DFT results

compound; space group; system; method; result
BaCuSO; Pmmm; -1.5% uniaxial strain along [001]; MACE-MPA-0 (machine-learned potential); "energy relative to the unstrained cell 0.869 meV/atom; uniaxial stress, positive in tension -0.900 GPa"
TlCrO2Cl2; Pmm2; spins alternating (001) planes; r2SCAN+rVV10; "lattice constant a 3.392 Å; lattice constant b 3.951 Å; lattice constant c 8.124 Å; density 5.479 g/cm³; mean distance to the nearest neighbour 2.197 Å"
C6H8N2O2; P2_1/c; at 8 GPa; HSE06+D3(BJ); "computed smallest direct gap 3.107 eV; hole mass (harmonic mean over directions) 1.683 m_e"
NaIn4I5; R-3m; +3.6% biaxial strain in the (0001) plane; HSE06; computed band gap 2.14 eV
Ti4CuAl; P4/mmm; -1.5% biaxial strain in the (110) plane; PBEsol; volume 15.3 Å³/atom
Hg3Mn4S3Te4; R3m; on the lattice of Hg3Zn4S3Te4; PBEsol; "density of states within about 0.4 eV of the Fermi level 0.418 states/eV per atom; spin polarisation near the Fermi level -42.07 %; largest spin moment on one atom 4.311 μB"
Co2RuNiCu3; Fmm2; I4mm order with 40% unlike pairs; PBEsol; "density 9.879 g/cm³; mean distance to the nearest neighbour 2.459 Å"
CsFeF6; R-3; -; PBEsol; bulk modulus 13 GPa